| Formula | Symmetry | System | Theory | Remark | Heat of formation [eV atom⁻¹] | expt. |
|---|---|---|---|---|---|---|
| trigonal ordered Mg0.5Zn0.5S0.5Se0.5 | P3m1 | - | DFT-LDA | - | -0.99 | - |
| tetragonal ordered Hf0.5Zr0.5Ga3 | I4mm | - | PET-OMat-S (machine-learned potential) | - | -0.42 | - |
| rhombohedral GaSbSe2Te | R3m | - | optB88-vdW | doubtful: it includes the strain energy of another functional's geometry | -0.22 | - |
| tetragonal O4RuSrZn | I4mm | - | GGA-PBEsol | - | -1.44 | - |
| HfSiC2 | P3m1 | - | GGA-PBEsol | - | -0.08 | - |
| tetragonal NbRu2Ti | P4/mmm | - | GGA-PBE | - | -0.50 | - |
| orthorhombic Al2F8KTl | Cmmm | - | GGA-PBEsol | - | -3.13 | - |
| In2GaAlAs4 | R3m | - | WC | doubtful: it includes the strain energy of another functional's geometry | -0.27 | - |
| monoclinic MoSe8SnZr2 | P2/m | - | SCAN | doubtful: it includes the strain energy of another functional's geometry | -0.89 | - |
| Ga3ScO6 | R-3 | R-3 order with 50% unlike pairs | GGA-PBE | - | -2.20 | - |
| triclinic BH8NaO7 | P-1 | - | DFT-LDA | doubtful: it includes the strain energy of another functional's geometry | -1.50 | formation enthalpy = -504.8 kcal/mol, or -1.288 eV/atom (298 K) |
| 2H-CuScO2 | P63/mmc | - | DFT-LDA | doubtful: it includes the strain energy of another functional's geometry | -2.63 | - |
| GeSc2S2Te2 | R3m | - | r²SCAN | doubtful: it includes the strain energy of another functional's geometry | -0.57 | - |
| LuMn4Si2 | P42/mnm | - | GGA-PBE | - | -0.42 | - |
| orthorhombic BaGdGe | Pnma | - | PBE+U | - | -0.53 | - |
| tetragonal lanthanum niobate | I4_1/a | - | GGA-PBE | - | -3.20 | - |
| trigonal HgMg2Te3 | P3m1 | - | PBE+D4 | doubtful: it includes the strain energy of another functional's geometry | -0.58 | - |
| orthorhombic AgCrO4Sn | Imma | - | PBE+U | - | -1.75 | - |
| tetragonal GaIn5P6 | P-4m2 | - | GGA-PBEsol | - | -0.22 | - |
| Sr3Rh2S7 | I4/mmm | - | PET-OMat-S (machine-learned potential) | - | -1.02 | - |
| rhombohedral C2HfN3Ti4 | R3m | - | r²SCAN | - | -1.62 | - |
| Mn2Fe4HgGe | R-3m | - | GGA-PBE | not the ground state | 0.25 | - |
| orthorhombic ordered Cu3Sn0.5Ge0.5 | Pmm2 | - | GGA-PBE | - | 0.01 | - |
| tetragonal BiNa2SbSc | P4/nmm | - | PET-OMat-S (machine-learned potential) | - | -0.14 | - |
| orthorhombic ordered W0.5Mo0.5 | Cmmm | - | GGA-PBEsol | - | -0.01 | - |
| V6PtSi | Pm-3 | - | MS2 | doubtful: it includes the strain energy of another functional's geometry | -0.43 | - |
| Zn4SeTe3 | R3m | - | PBEsol+D3 | doubtful: it includes the strain energy of another functional's geometry | -0.27 | - |
| AgCu4As3S4 | Pm | - | PBE+D3(BJ) | doubtful: it includes the strain energy of another functional's geometry | -0.09 | - |
| cubic ordered Ba0.5Sr0.5TiO3 | Fm-3m | - | MS2 | doubtful: it includes the strain energy of another functional's geometry | -3.34 | - |
| tetragonal O6Pb2SnTi | P4/mmm | - | GGA-PBE | - | -1.79 | - |
| Cd2Hg2S3Se | Cm | - | GGA-PBEsol | - | -0.39 | - |
| HfTaSi4 | F222 | - | RPBE | - | -0.45 | - |